Computed values

- wurtzite aluminum nitride, hafnium–boron defect pair (Hf_Al–B_Al): hybrid DFT (HSE06) (remark: another spin is within 0.1 eV) net spin magnetic moment ms at defect charge -1 0 μ_B
- BiSb3O9 in P21/m, fluorine replacing oxygen, 2e site (0.11, 0.25, 0.99), in equilibrium with the decomposition products of the host: r2SCAN with HSE06 band edges (remark: further charges may be stable) formation energy with the Fermi level at midgap -0.53 eV
- Ba2S in P4/nmm: r2SCAN+rVV10 energy cost of exfoliation per unit area (ΔE_exf) 42.3 meV/Å², E_exfoliation 144 meV atom⁻¹, single-layer electronic density of states at the Fermi energy 0.83 per eV per atom, monolayer WF 2.26 eV, geometric thickness of one layer (without vdW radii) 9.34 Å
- CuSiO3 in Pmma, (001) surface, ending in O (out of SiO) over Si (out of SiO) and 2 O: r2SCAN+rVV10 surface energy γ 0.31 J/m^2